Sr3CaO4 (space group Pm-3m) by r2SCAN0 => formation energy -2.98 eV/atom
BiSc4Te3 (space group P63/mmc) by DFT-r2SCAN => shear modulus 38 GPa, Young's modulus 96 GPa
Mn1 O8 Ta2 Zn2 (space group C2/c) by r2SCAN+U => formation energy -2.60 eV/atom
delta′-strontium metasilicate (space group P21/c) by r2SCAN+rVV10 => density 4.04 g/cm³, energy above competing phases 16 meV/atom, cohesive energy 6.36 eV/atom [measured: SrSiO3 (monoclinic, C2/c): density 3.65 g/cm³]
Be2 Ru1 Zn1 (space group P4/mmm) by r2SCAN, from the Fermi surface => mean plasma frequency 6.40 eV
Ba2(O2)F2 (space group C2/m) by DFT-HSE06 => theoretical band gap 5.07 eV
cerium scandate (space group Pnma) by a learned potential, on slabs that it relaxed and DFT didn't => mean surface energy of the equilibrium shape, from slabs that a learned potential relaxed and DFT didn't 1.52 J/m², share of the equilibrium shape on its main form of face, from slabs that a learned potential relaxed and DFT didn't 58 %, flatness of the equilibrium shape, from slabs that a learned potential relaxed and DFT didn't 1.028, elongation of the equilibrium shape, from slabs that a learned potential relaxed and DFT didn't 1.03, sphericity of the equilibrium shape, from slabs that a learned potential relaxed and DFT didn't 0.93
C8 Hf15 Hg1 N8 (space group P1) by DFT-r2SCAN => density 13.09 g/cm³, energy above competing phases 153 meV/atom, cohesive energy 7.44 eV/atom, states at Fermi level 0.21 per eV per atom
Al2 S2 Se1 (space group I41md), (1 1 0) face by r2SCAN+rVV10 => surface energy 0.66 J/m2
AlB2-type uranium disilicide by DFT-r2SCAN => largest atomic moment 2.14 μB, magnetisation 0.00 T, size of the spin polarisation at Fermi level 0.00 %, lead of parallel spins over the best other order -59 meV per magnetic atom
antiperovskite Gd3AlC by DFT-r2SCAN => formation energy -0.39 eV/atom
Pd1 Sr2 Zn1 (space group Amm2), neutral strontium monovacancy by r2SCAN+rVV10 => change of the net moment by a vacancy 0.00 μB